Task: estimate the r²SCAN+rVV10 result for a surface Mg atom (bonded to 5 O; 2.2 Å below the adsorbate-free surface's top heavy atom) beside intact adsorbed SiHCl3 on bare MgO(100) (coverage 0.71 per nm²) (remark: a bond of the surface opens).
Answer: min. Mg-O bond distance 2.02 Å and maximum Mg–O bond length 2.07 Å